{"compound": "Mn at the Rh(111)/N-terminated wurtzite AlN(000-1) coincidence interface", "system": "on the highest-compression Rh site, 1 solute per 0.75 nm², 4:3 surface-cell ratio, 30° in-plane rotation, AlN under -0.1% and -0.1% strain", "method": "r2SCAN", "remark": "not checked against measurements; an idealized interface, with no sites tried inside the AlN", "segregation energy from a substitutional site in bulk Rh (negative if bound) [eV]": -0.30}
{"compound": "Mg-doped Σ7 (321)[-111] symmetric tilt grain boundary in fcc Rh", "system": "replacing the most tightly squeezed rhodium atom, one solute atom for every 0.81 nm²", "method": "r2SCAN", "remark": "this method missed its lab check", "segregation energy from a substitutional site in bulk Rh (negative if bound) [eV]": 0.08}